## Li15Si4 (#220)
r²SCAN results
D(EF): 0.33 per eV per atom

## Ca4PtAg3 (#123)
r²SCAN results
plasma energy ħω_p: 5.54 eV
rms Fermi velocity ⟨v_F²⟩^(1/2): 6.71 ×10⁵ m/s
electrical resistivity times electron MFP: 12.4 ×10⁻¹⁶ Ω m²
lowest plasma frequency ωp: 5.43 eV
maximum plasma frequency: 5.74 eV
product of resistivity and electron mean free path along the most favourable axis: 12.2 ×10⁻¹⁶ Ω m²

## IrSb (P63/mmc)
r²SCAN results
electronic density of states N(EF) with SO coupling: 0.47 per eV per atom

## La2IrCu3Ga4 (#115)
r²SCAN results
D(EF): 0.56 per eV per atom

## RbAgNpS3 (#63)
r2SCAN+rVV10 results
m*h,a: 1.9 m_e
effective mass of holes in the c direction: 2.2 m_e
b-axis hole mass mh,b: 19 m_e

## La2Bi2OS4F (#115)
r²SCAN results
color coordinate L*: 58
a* coordinate in CIELAB color space: -4
colour coordinate b*: -6
C*ab: 7

## La2AgSi2 (P4/mbm)
r²SCAN results
principal EFG component Vzz at the Si site: -4.04 ×10²¹ V/m²
quadrupole asymmetry parameter for silicon: 0.36

## Pd2GaAl8 (#12)
r²SCAN results
optical absorption per unit volume of a small spherical particle in water between 400 and 700 nm: 7.2 μm²/μm³
optical absorption per unit volume of a small spherical particle in water between 700 and 1350 nm: 2.6 μm²/μm³

## BiAu3O6 (#12)
HSE06 results
calculated minimum vertical gap between the valence and conduction bands: 1.83 eV
bandgap calculated with spin–orbit coupling (SOC): 1.37 eV
calculated minimum vertical band gap in the presence of SOC: 1.87 eV

## V6O13 (hexavanadium tridecaoxide) (#69)
r2SCAN+U results
V 3d projected DOS at the Fermi level (states/eV per V atom): 0.37
O 2p projected DOS at the Fermi level (states/eV per O atom): 0.050

## CaMn2(P2O7)2 (P1)
r2SCAN+U results
heat of formation: -2.52 eV/atom

## La4RhSn8 (#25), Mössbauer hyperfine parameters of 119Sn
r²SCAN results
average isomer shift relative to CaSnO3 or SnO2: 2.12 mm/s

## NaMgAl(SO4)3 (#161)
r²SCAN results
closest S–O contact distance: 1.44 Å
closest Al–O contact distance: 1.90 Å
closest Mg–O contact distance: 1.96 Å
closest Na–O contact distance: 2.42 Å

## Y6Au2TeSe3 (#12)
r2SCAN+rVV10 results
ε′(633 nm): 0.27
dielectric loss factor ε″ at 633 nm wavelength: 9.0

## Sr2SnI6 (#12)
HSE06 results
calculated minimum vertical gap between the valence and conduction bands: 3.18 eV
bandgap calculated with spin–orbit coupling (SOC): 2.88 eV
calculated minimum vertical band gap in the presence of SOC: 3.02 eV

## FrPrTe2 (R-3m)
HSE06 results
remark: 4f levels left out
calculated bandgap: 1.89 eV

## Rh3Te2 (Ibam)
r²SCAN results
interband imaginary permittivity ε″ at 0.5 eV: 47
interband imaginary permittivity ε″ at 0.75 eV: 38
interband imaginary permittivity ε″ at 1 eV: 34
interband imaginary permittivity ε″ at 1.25 eV: 29
interband imaginary permittivity ε″ at 1.5 eV: 30
interband imaginary permittivity ε″ at 2 eV: 23

## MgIr2Si (#225)
r²SCAN results
color coordinate L*: 72
a* coordinate in CIELAB color space: 2
colour coordinate b*: 3
C*ab: 4

## C8H9CuF8N4Sb (#129)
r2SCAN+rVV10 results
bulk modulus B: 38 GPa

## K2FeF5 (#12)
r2SCAN+U results
bulk-to-shear modulus ratio: 1.77
longitudinal speed of sound: 4.69 km s⁻¹
transverse elastic wave velocity vt: 2.66 km s⁻¹
average speed of sound: 2.96 km s⁻¹
T_Debye: 358 K
minimum phonon thermal conductivity: 0.92 W/m·K

## Gd2Ir3Ge5 (#72)
r²SCAN results
cell volume per atom: 18.1 Å^3/atom

## La6RuZn2 (#38)
r²SCAN results
closest La–Ru contact distance: 2.78 Å
closest La–Zn contact distance: 3.27 Å

## Cs2Pa3IrO12 (#12)
HSE06 results
calculated bandgap: 1.18 eV

## LaScAg2 (P4/mmm)
r²SCAN results
heat of formation: -0.25 eV/atom

## CdNpO2(TeO3)2 (#12)
HSE06 results
magnitude of the largest Np magnetic moment within atomic spheres: 0.81 Bohr magnetons

## Ti4GaAl (C2/m)
r²SCAN results
elastic stiffness constant C11: 181 GPa
elastic stiffness constant C12: 110 GPa
elastic stiffness constant C13: 65.7 GPa
elastic stiffness constant C22: 172 GPa
elastic stiffness constant C23: 98.1 GPa
elastic stiffness constant C33: 211 GPa

## BaAuAl (P213)
r²SCAN results
cell volume per atom: 28.6 Å^3/atom

## CsRbSe3 (Cmc21)
r2SCAN+rVV10 shifted to the HSE06 gap results
calculated absorption onset relative to the band gap: 0.13 eV
lowest photon energy with direct absorption coefficient α_dir ≥ 10 μm⁻¹: 2.47 eV
α_direct at λ = 589 nm: 4.6 per μm
maximum theoretical PV efficiency for a 0.5-micrometer-thick absorber (direct absorption only): 23.8 %

## Cs3Cu2NpBr9 (#164)
r2SCAN+U+rVV10 results
Np magnetic moment: 3.02 Bohr magnetons

## Sc2HfNi (#63)
r²SCAN results
unscreened free-carrier plasma energy ħω_p: 2.59 eV
unscreened plasma energy (minimum over polarisation directions): 1.97 eV
energy of the lowest plasmon mode: 7.74 eV
negative of the ratio of the real to the imaginary part of the permittivity at 633 nm: 0.04
solar absorptance at zero transmittance: 45 %
fraction of daylight transmitted by a 10-nm-thick film: 26 %

## LaAgSe2 (#166)
r2SCAN+rVV10 results
heat of formation: -1.45 eV/atom

## YPd4Zn2Al (#166)
r²SCAN results
plasma energy ħω_p: 6.03 eV
rms Fermi velocity ⟨v_F²⟩^(1/2): 7.83 ×10⁵ m/s
electrical resistivity times electron MFP: 10.9 ×10⁻¹⁶ Ω m²
lowest plasma frequency ωp: 4.88 eV
maximum plasma frequency: 6.53 eV
product of resistivity and electron mean free path along the most favourable axis: 9.47 ×10⁻¹⁶ Ω m²